Q: What does HISS give for a Si vacancy with added 3 H near the interface of pseudomorphic Si0.5Ge0.5 on Si(001) (depth in Si = 3.4 Å, relative to interface 1) (remark: one site in one model; the same calculation in HSE06 missed its lab check)?
A: The defect transition level (0/-1) above EV of Si₀.₅Ge₀.₅ is 0.70 eV.

Task: estimate the rev-vdW-DF2 result for an isolated Re adatom on a 1T-HfS₂ monolayer (remark: the same calculation in r2SCAN+rVV10 missed its lab check on metal adatoms).
Answer: ΔE_ads from the free atom (negative = exothermic) -4.279 eV

Task: estimate the r2SCAN meta-GGA result for a pair of substitutional Al and Mo atoms on the Cu sublattice of Cu [Fm-3m] (supercell of 108 sites, pair distance 2.64 Å, ideal sites 2.53 Å apart, 4 shared host neighbours) (remark: this method missed its lab check on indium's pairs in Cu and Ag).
Answer: binding energy (positive for attraction) 0.090 eV

Q: What does RPBE//r2SCAN+rVV10 give for the reaction Si-H* + Zr(NEtMe)4 → Si-NEtMe* + ZrH(NEtMe)3 (ligand's swap with surface hydrogen) on (2×1) dimer reconstruction of silicon (100) bearing one chemisorbed hydrogen atom on each dimer atom (simulation box cross-sectional area: 1.18 nm2) (remark: not checked against measurements; crowded by its periodic images; the saddle covers only part of the step)?
A: The E(TS) − E(adsorbed reactants) is 1.43 eV, the transition-state energy relative to the separated reactants is 2.07 eV and the backward activation energy from the adsorbed product complex is 0.13 eV.

Task: estimate the r2SCAN meta-GGA result for a Zn atom (bonded to 3 O and 1 H; to 4 O without the defect; 1.92 Å from the defect) at an O vacancy holding two H (charge 0; as two H on metals; the missing O was bonded to 1 Ga and 3 Zn; nearest metals Zn at 2.0 Å, Ga at 2.2 Å, Zn at 2.3 Å, Zn at 2.3 Å and Ga at 3.3 Å) in non-crystalline Ga-Zn oxide of metal composition Ga:Zn = 1:2 (remark: such values missed their lab check; a learned potential made the glass).
Answer: QCC C_Q for Zn-67 37.9 MHz and quadrupolar asymmetry parameter ηQ 0.24

Task: estimate the r2SCAN+rVV10//rev-vdW-DF2 result for the reaction cyclo[CH(SiCl₂)CHCHCHCH]* → cyclo[CH(SiCl)CHCHCHCH]* + Cl* on Si-terminated HfSi(210) (axes b < c < a) (remark: not checked against measurements).
Answer: ΔE_rxn (species adsorbed separately) -0.48 eV

Task: estimate the r2SCAN+rVV10//rev-vdW-DF2 result for CO₂* dissociation into CO* + O* on ScSi(010) (Sc/Si termination, c < a < b setting) (remark: the same calculation in rev-vdW-DF2 missed its lab check; the saddle has no imaginary mode on a rigid slab).
Answer: ETS − EIS, with the adsorbed reactant as initial state 0.91 eV and Ea,app (from the gas-phase reactant) -1.52 eV

Task: estimate the r2SCAN+rVV10 result for a Cl atom (in Cl3Si; bonded to Si, and to Zn of the surface; Cl-Si 2.17 Å, Cl-surface Zn 2.42 Å) of the adsorbed product of the step Si2Cl6 → SiCl3* + SiCl3* (SiCl3 = trichlorosilyl) on bare (10-10) facet of hexagonal wurtzite ZnO (coverage 0.75 × 10¹⁴ cm⁻²) (remark: the product may have lower forms).
Answer: z − z(top heavy atom of the adsorbate-free surface) 2.2 angstrom

Q: What does HSE06 ΔSCF on r2SCAN+rVV10 geometries give for a surface Al atom (bonded to 5 O; 1.6 Å below the adsorbate-free surface's top heavy atom; one of 2 alike) beside intact adsorbed WOCl4 on bare (0001) surface of α-Al₂O₃ (coverage 0.73 × 10¹⁴ cm⁻²) (remark: its lab check passed, but had no case like this; partly dissociated, with a bond stretched by over 18%; at best metastable, as a reacted form is lower; a bond of the surface opens)?
A: The XPS chemical shift of Al 2p3/2 from the substrate component is 0.05 eV.

Task: estimate the r2SCAN+rVV10 result for rock salt ZnO with La on 4.17% of the cation sites and compensating vacancies on 2.08% of the cation sites (stress-free, one quasi-random Zn45La2O48 cell) (remark: not checked against measurements).
Answer: cell parameter a 4.307 angstrom

Q: What does ωB97M-V with measured sublimation enthalpies and rev-vdW-DF2's formation energy of the solid give for the reaction Ti(C6H6)2(g) + 3 AlH3(N(CH3)3)(g) → Al3Ti(s) + C6H6(g) + 3 N(CH3)3(g) + CH3CH2CH3(g) + 5/4 C2H4(g) + 1/2 CH4(g) (remark: this method missed its lab check)?
A: The ΔH_rxn(298 K) is -3.70 eV.

Q: What does optB88-vdW on rev-vdW-DF2 geometries give for an ordered monolayer of the carboxylic acid C12H25NO2 (R-COOH → RCOO* + ½ H2, R = 11-aminoundecyl) on bare (100)-oriented TiN surface (3.2 molecules/nm², 2 per cell) (remark: not checked against measurements; noisy by about 0.05 eV)?
A: The work function of the bare surface is 3.19 eV.

Q: What does harmonic transition-state theory on optB88-vdW//rev-vdW-DF2 give for the reaction IrF6* + Al* → IrF5* + AlF* on Al/Ir-terminated IrAl(110) precovered with 3.9 Al per nm² (1.02 nm² cell) (remark: the same calculation in rev-vdW-DF2 missed its lab check on clean surfaces' barriers; an adsorbed state may be short-lived; it may split as it lands; the saddle is mainly another motion than the bond's breaking; may be too fast, as any rise to the separated fragments isn't counted; further bonds break past the saddle)?
A: The log₁₀(k1/s⁻¹), forward step, per site with θ = 1 for each adsorbed reactant, T = 200 °C is 9.4, the log₁₀(k1/s⁻¹), forward step, per site with θ = 1 for each adsorbed reactant, T = 300 °C is 10.0 and the log₁₀(k1/s⁻¹), forward step, per site with θ = 1 for each adsorbed reactant, T = 400 °C is 10.4.

Task: estimate the r2SCAN on r2SCAN+rVV10 geometries result for a substrate-free HfO₂ film 5 cation layers thick, cut parallel to the (101) plane of the tetragonal P42/nmc crystal (indices for (a, b, c) = (3.6, 3.6, 5.2) Å, 4 HF(ads) per 45 Å² on each side) (remark: not checked against measurements; the bare film is only metastable; it may have no barrier to the lower form; only metastable).
Answer: mean HF uptake energy per molecule, relative to the adsorbate-free film (negative if downhill) -1.655 eV

Q: What does B2GP-PLYP-D3(BJ)//ωB97X-D3(BJ) give for the gas-phase ion-pair formation e⁻ + Pt(C2Me2)(CO)2 → Pt(CO)2⁻ + MeC≡CMe⁺ + e⁻ (C2Me2: 2-butyne) (remark: not checked against measurements)?
A: The 0 K thermochemical limit for the reaction is 9.79 eV.

Task: estimate the HISS result for Ge on Si's site next to interstitial Na in α-quartz SiO2 [P3221] (net spin 0 μB at charge +1 and 1 μB at charge 0, in a metastable form at charge 0) (remark: one charge is never the lowest (negative U); such values missed their lab check).
Answer: vertical electron photoionization energy of the defect in charge state 0 4.76 eV and vertical emission energy for recombination of a valence band hole with the defect in charge state 0 4.21 eV